First-principles data

* ZrTiCoPd (P4mm, No. 99): r²SCAN absorption of a small sphere in water (400 to 700 nm) 14 μm²/μm³, absorption of a small sphere in water (700 to 1350 nm) 5.1 μm²/μm³
* Ra3In2O5Br2 (I4/mmm, No. 139): r²SCAN quadrupole coupling size (Br) 44.9 MHz, highest NQR line (Br) 22.4 MHz
* YTiSi2O7 (C2, No. 5): HSE calculated least direct gap 3.34 eV
* Rb2Ce2PaSe6 (C2/m): r²SCAN+rVV10 shifted to the HSE06 gap refractive index at long wavelengths 2.15, electronic permittivity 4.61, refractive index at 589 nm 2.29, birefringence at long wavelengths 0.174, birefringence at 589 nm 0.262, onset of direct absorption at 1 per μm 2.29 eV
* Rb4N2Br3 (C2/c, No. 15): r²SCAN+rVV10 electrons per atom (filled shells, Rb 4p) 6.0, band centre from the valence band top (filled shells, Rb 4p) -12.80 eV, electrons per atom (filled shells, N 2p) 3.4, band centre from the valence band top (filled shells, N 2p) -6.87 eV, electrons per atom (filled shells, Br 4p) 5.7, band centre from the valence band top (filled shells, Br 4p) -4.32 eV
* TbFe4Al8 (I4/mmm, No. 139): r²SCAN mean Bader basin volume (Tb) 16.5 Å³, mean Bader basin volume (Fe) 20.0 Å³, mean Bader basin volume (Al) 11.7 Å³
* ordered Ga0.7Al0.3 (P-1, No. 2): r²SCAN volume 17.7 Å³/atom
* Sc8SiTe3 (Pm, No. 6): r²SCAN shear modulus 48.0 GPa, Young's modulus 118 GPa, Poisson ratio 0.23, density 4.62 g/cm³, hydrostatic bulk modulus 73.6 GPa, universal anisotropy index 0.25
* Sr6S5 (C2/m): r²SCAN+rVV10 bulk over shear modulus 1.48, longitudinal sound speed 4.95 km/s, transverse sound speed 2.95 km/s, mean sound speed 3.27 km/s, Debye temperature 314 K, minimum lattice thermal conductivity 0.63 W/(m K)
* Ag3ZrBr7 (Cm, No. 8): r²SCAN+rVV10 field gradient Vzz (Zr) 1.67 ×10²¹ V/m², field gradient's asymmetry (Zr) 0.58, quadrupole coupling size (Zr) 7.12 MHz, highest NQR line (Zr) 2.02 MHz
* C15H14BrMnN2O3S (P-1, No. 2): r²SCAN+rVV10 nearest neighbours (H–C) 1.08 Å, nearest neighbours (C–O) 1.15 Å, nearest neighbours (N–C) 1.34 Å, nearest neighbours (C–C) 1.37 Å, nearest neighbours (C–S) 1.71 Å, nearest neighbours (Mn–C) 1.76 Å
* Cs(NH3)NH2 (Pnma, No. 62): r²SCAN (remark: elastically unstable) elastic constant (C11) 17.7 GPa, elastic constant (C12) 6.8 GPa, elastic constant (C13) 12.7 GPa, elastic constant (C22) 32.0 GPa, elastic constant (C23) 9.0 GPa, elastic constant (C33) 22.8 GPa